Calculated properties

VSnS4 (space group P2/m) | LDA | density of states within about 0.2 eV of the Fermi energy: 0.483 states/eV per atom | spin polarisation near the Fermi level: 35.74 % | largest local magnetic moment (spin contribution): 0.582 μB
BaSr2Ti3O9 (space group P-3m1), -1% biaxial strain in the (0001) plane | PBE | average electron effective mass: 0.58 m_e
LuAuSSe (space group I41md) | r2SCAN | calculated electronic band gap: 0.00 eV
RbCuTaN2 (space group P-4m2) | vdW-DF-cx | average volume per atom: 17.7 A^3/atom